Simulation summary

1. Ni₃Fr₂S₄(110) surface in Fmmm, 10.1 Å thin film: HISS IP 4.0 eV
2. ordered Sn₀.₂₅Si₀.₂₅Ge₀.₅(110) surface in Imm2, 11.8 Å slab, dangling bonds saturated with H: PBEsol IP 4.5 eV
3. La₃PAs₂(100) surface in Immm, 8.6 Å thin film: WC IP 3.2 eV
4. distrontium diphosphate(110) surface in C2/m, 17.0 Å thin film: HSE06 IP 6.5 eV
5. CoAuF₆ in P1̄, two-dimensional (2D) nanosheet, 3 monolayers: HSE12 IP 10.9 eV
6. Al₂In₂NP₃(112̄0) surface in P3m1, 7.7 Å thin film: mTASK IP 5.6 eV
7. Zn₂CuP₂O₈(001) surface in P1̄, 18.4 Å thin film: HSE06 IP 8.7 eV
8. Y₂NBi(100) surface in P4/nmm, 9.0 Å thin film: PBEsol IP 3.3 eV
9. Li2RaSiS4 in I-42m, (100) surface, 16.5 Å film: r2SCAN IP 6.0 eV
10. zinc orthosilicate(100) surface in I4̄2m, 4.7 Å thin film: PBEsol IP 7.6 eV
11. Ruddlesden-Popper distrontium titanate(100) surface in I4/mmm, 9.7 Å thin film: MS-B86bl IP 3.7 eV
12. ordered W₀.₅Mo₀.₅Se₀.₅Te₁.₅ in Pmn2₁, two-dimensional (2D) nanosheet, 2 monolayers: r2SCAN+rVV10 (remark: doubtful) IP 5.2 eV
13. ordered SnS₁.₅Te₀.₅, two-dimensional (2D) nanosheet: r2SCAN IP 6.2 eV
14. ordered Mg₀.₄Cd₀.₆Te(100) surface in I4̄m2, 9.2 Å thin film: PBEsol IP 5.5 eV
15. hafnium(IV) sulfide in R3̄m, two-dimensional (2D) nanosheet, 1-layer: HSE12 IP 7.2 eV
16. AuScBaS₃(010) surface in P2₁/m, 9.8 Å thin film: N12 IP 4.8 eV